Simulation summary

compound, symmetry, functional, result
Mg2O3V, P-3m1, Boltzmann equation in r2SCAN+U, "relative contribution of phonon coherences to the lattice thermal conductivity at 300 K (BTE, r2SCAN+U) 0.82 %; average frequency-normalised phonon broadening at 300 K from r2SCAN+U Boltzmann transport calculations 0.62 %"
ordered K0.5Na0.5NiO2, C2/m, Boltzmann equation in r2SCAN+U, "relative contribution of phonon coherences to the lattice thermal conductivity at 300 K (BTE, r2SCAN+U) 2.00 %; average frequency-normalised phonon broadening at 300 K from r2SCAN+U Boltzmann transport calculations 1.90 %"
NiO7P2Zn, P2_1/c, Boltzmann equation in r2SCAN+U, "relative contribution of phonon coherences to the lattice thermal conductivity at 300 K (BTE, r2SCAN+U) 15.00 %; average frequency-normalised phonon broadening at 300 K from r2SCAN+U Boltzmann transport calculations 2.20 %"
CrHfO6Sb, Pnc2, Boltzmann equation in r2SCAN+U, "relative contribution of phonon coherences to the lattice thermal conductivity at 300 K (BTE, r2SCAN+U) 3.48 %; average frequency-normalised phonon broadening at 300 K from r2SCAN+U Boltzmann transport calculations 0.86 %"
InMoO4, Cmmm, Boltzmann equation in r2SCAN+U, "relative contribution of phonon coherences to the lattice thermal conductivity at 300 K (BTE, r2SCAN+U) 2.35 %; average frequency-normalised phonon broadening at 300 K from r2SCAN+U Boltzmann transport calculations 2.32 %"
O6Pt2Ti, C2/m, Boltzmann equation in r2SCAN+U, "relative contribution of phonon coherences to the lattice thermal conductivity at 300 K (BTE, r2SCAN+U) 1.03 %; r2SCAN+U Boltzmann-transport phonon thermal conductivity anisotropy factor (highest/lowest direction) at T = 300 K 4.75; lattice thermal conductivity along the least conductive direction at 300 K (BTE, r2SCAN+U) 12.30 W/mK; average frequency-normalised phonon broadening at 300 K from r2SCAN+U Boltzmann transport calculations 1.46 %; mean phonon thermal conductivity κ_ph at 300 K calculated using r2SCAN with a Hubbard U correction 31.2 W/mK"
Bi2CuO4, P4/ncc, Boltzmann equation in r2SCAN+U, "relative contribution of phonon coherences to the lattice thermal conductivity at 300 K (BTE, r2SCAN+U) 7.00 %; average frequency-normalised phonon broadening at 300 K from r2SCAN+U Boltzmann transport calculations 2.50 %"
paramelaconite (Cu4O3), -, Boltzmann equation in r2SCAN+U, "relative contribution of phonon coherences to the lattice thermal conductivity at 300 K (BTE, r2SCAN+U) 2.40 %; average frequency-normalised phonon broadening at 300 K from r2SCAN+U Boltzmann transport calculations 1.01 %"
Na4NiO6Ru, C2, Boltzmann equation in r2SCAN+U, "relative contribution of phonon coherences to the lattice thermal conductivity at 300 K (BTE, r2SCAN+U) 11.95 %; average frequency-normalised phonon broadening at 300 K from r2SCAN+U Boltzmann transport calculations 2.74 %"
Mo2O12Y5, C2, Boltzmann equation in r2SCAN+U, "relative contribution of phonon coherences to the lattice thermal conductivity at 300 K (BTE, r2SCAN+U) 37.00 %; average frequency-normalised phonon broadening at 300 K from r2SCAN+U Boltzmann transport calculations 7.40 %"
CrO8Ta2Zn2, P-1, Boltzmann equation in r2SCAN+U, "relative contribution of phonon coherences to the lattice thermal conductivity at 300 K (BTE, r2SCAN+U) 13.00 %; mean relative phonon linewidth at 300 K (r2SCAN+U) 2.5 %"
MgMnTeO6, P312, Boltzmann equation in r2SCAN+U, "relative contribution of phonon coherences to the lattice thermal conductivity at 300 K (BTE, r2SCAN+U) 1.52 %; average frequency-normalised phonon broadening at 300 K from r2SCAN+U Boltzmann transport calculations 1.00 %"
V2SiO4, Pmma, Boltzmann equation in r2SCAN+U, "relative contribution of phonon coherences to the lattice thermal conductivity at 300 K (BTE, r2SCAN+U) 1.06 %; average frequency-normalised phonon broadening at 300 K from r2SCAN+U Boltzmann transport calculations 0.71 %"
orthorhombic CaMnO3, -, Boltzmann equation in r2SCAN+U, "relative contribution of phonon coherences to the lattice thermal conductivity at 300 K (BTE, r2SCAN+U) 7.58 %; average frequency-normalised phonon broadening at 300 K from r2SCAN+U Boltzmann transport calculations 1.63 %"
Mg2Ni3O8, C2/m, Boltzmann equation in r2SCAN+U, "relative contribution of phonon coherences to the lattice thermal conductivity at 300 K (BTE, r2SCAN+U) 1.38 %; r2SCAN+U Boltzmann-transport phonon thermal conductivity anisotropy factor (highest/lowest direction) at T = 300 K 1.92; lattice thermal conductivity along the least conductive direction at 300 K (BTE, r2SCAN+U) 15.69 W/mK; average frequency-normalised phonon broadening at 300 K from r2SCAN+U Boltzmann transport calculations 0.77 %; average lattice thermal conductivity at 300 K from the Boltzmann transport equation with r2SCAN+U 25.15 W/mK"
WMo2O6, P42/mnm, Boltzmann equation in r2SCAN+U, "relative contribution of phonon coherences to the lattice thermal conductivity at 300 K (BTE, r2SCAN+U) 1.00 %; average frequency-normalised phonon broadening at 300 K from r2SCAN+U Boltzmann transport calculations 0.80 %"
CuLa3O6, P2/m, Boltzmann equation in r2SCAN+U, "relative contribution of phonon coherences to the lattice thermal conductivity at 300 K (BTE, r2SCAN+U) 5.35 %; r2SCAN+U Boltzmann-transport phonon thermal conductivity anisotropy factor (highest/lowest direction) at T = 300 K 1.22; lattice thermal conductivity along the least conductive direction at 300 K (BTE, r2SCAN+U) 5.28 W/mK; average frequency-normalised phonon broadening at 300 K from r2SCAN+U Boltzmann transport calculations 2.17 %; average lattice thermal conductivity at 300 K from the Boltzmann transport equation with r2SCAN+U 5.99 W/mK"
MoBO3, P63/m, Boltzmann equation in r2SCAN+U, "relative contribution of phonon coherences to the lattice thermal conductivity at 300 K (BTE, r2SCAN+U) 0.58 %; average frequency-normalised phonon broadening at 300 K from r2SCAN+U Boltzmann transport calculations 0.74 %"
NaNi2O4, Imma, Boltzmann equation in r2SCAN+U, "relative contribution of phonon coherences to the lattice thermal conductivity at 300 K (BTE, r2SCAN+U) 6.40 %; mean relative phonon linewidth at 300 K (r2SCAN+U) 2.3 %"
Ba4Cu2O9Sc2, Fmmm, Boltzmann equation in r2SCAN+U, "relative contribution of phonon coherences to the lattice thermal conductivity at 300 K (BTE, r2SCAN+U) 14.27 %; mean relative phonon linewidth at 300 K (r2SCAN+U) 3.8 %"
Cu3K2O12Se4, P-1, Boltzmann equation in r2SCAN+U, "relative contribution of phonon coherences to the lattice thermal conductivity at 300 K (BTE, r2SCAN+U) 36.00 %; average frequency-normalised phonon broadening at 300 K from r2SCAN+U Boltzmann transport calculations 4.10 %"
BaF7MoZn, P2_1/c, Boltzmann equation in r2SCAN+U, "relative contribution of phonon coherences to the lattice thermal conductivity at 300 K (BTE, r2SCAN+U) 31.37 %; mean relative phonon linewidth at 300 K (r2SCAN+U) 4.2 %"
AlMoF6, P21/c, Boltzmann equation in r2SCAN+U+rVV10, "relative contribution of phonon coherences to the lattice thermal conductivity at 300 K (BTE, r2SCAN+U) 5.40 %; average frequency-normalised phonon broadening at 300 K from r2SCAN+U Boltzmann transport calculations 1.90 %"
Cs3CuO3, Pbca, Boltzmann equation in r2SCAN+U, "relative contribution of phonon coherences to the lattice thermal conductivity at 300 K (BTE, r2SCAN+U) 49.00 %; average frequency-normalised phonon broadening at 300 K from r2SCAN+U Boltzmann transport calculations 5.10 %"
fayalite (Fe2O4Si), -, Boltzmann equation in r2SCAN+U, "relative contribution of phonon coherences to the lattice thermal conductivity at 300 K (BTE, r2SCAN+U) 14.00 %; average frequency-normalised phonon broadening at 300 K from r2SCAN+U Boltzmann transport calculations 3.20 %"
CuOTl, I4/m, Boltzmann equation in r2SCAN+U, "relative contribution of phonon coherences to the lattice thermal conductivity at 300 K (BTE, r2SCAN+U) 23.20 %; r2SCAN+U Boltzmann-transport phonon thermal conductivity anisotropy factor (highest/lowest direction) at T = 300 K 1.07; lattice thermal conductivity along the least conductive direction at 300 K (BTE, r2SCAN+U) 0.64 W/mK; average frequency-normalised phonon broadening at 300 K from r2SCAN+U Boltzmann transport calculations 6.11 %; average lattice thermal conductivity at 300 K from the Boltzmann transport equation with r2SCAN+U 0.65 W/mK"
Be2CoCuO4, R3m, Boltzmann equation in r2SCAN+U, "relative contribution of phonon coherences to the lattice thermal conductivity at 300 K (BTE, r2SCAN+U) 0.14 %; r2SCAN+U Boltzmann-transport phonon thermal conductivity anisotropy factor (highest/lowest direction) at T = 300 K 2.30; lattice thermal conductivity along the least conductive direction at 300 K (BTE, r2SCAN+U) 54.69 W/mK; average frequency-normalised phonon broadening at 300 K from r2SCAN+U Boltzmann transport calculations 1.22 %; mean phonon thermal conductivity κ_ph at 300 K calculated using r2SCAN with a Hubbard U correction 102.2 W/mK"
NbO8V3, Cm, Boltzmann equation in r2SCAN+U, "relative contribution of phonon coherences to the lattice thermal conductivity at 300 K (BTE, r2SCAN+U) 6.27 %; average frequency-normalised phonon broadening at 300 K from r2SCAN+U Boltzmann transport calculations 2.12 %"
O4TaTi, I4_1md, Boltzmann equation in r2SCAN+U, "relative contribution of phonon coherences to the lattice thermal conductivity at 300 K (BTE, r2SCAN+U) 5.40 %; average frequency-normalised phonon broadening at 300 K from r2SCAN+U Boltzmann transport calculations 1.91 %"
CaCu3O4, Pm-3n, Boltzmann equation in r2SCAN+U, "relative contribution of phonon coherences to the lattice thermal conductivity at 300 K (BTE, r2SCAN+U) 4.13 %; average frequency-normalised phonon broadening at 300 K from r2SCAN+U Boltzmann transport calculations 1.13 %"
Al4CoO8Zn, F-43m, Boltzmann equation in r2SCAN+U, "relative contribution of phonon coherences to the lattice thermal conductivity at 300 K (BTE, r2SCAN+U) 3.00 %; average frequency-normalised phonon broadening at 300 K from r2SCAN+U Boltzmann transport calculations 0.80 %"
Al2MnO4, P4_122, Boltzmann equation in r2SCAN+U, "relative contribution of phonon coherences to the lattice thermal conductivity at 300 K (BTE, r2SCAN+U) 4.35 %; average frequency-normalised phonon broadening at 300 K from r2SCAN+U Boltzmann transport calculations 1.12 %"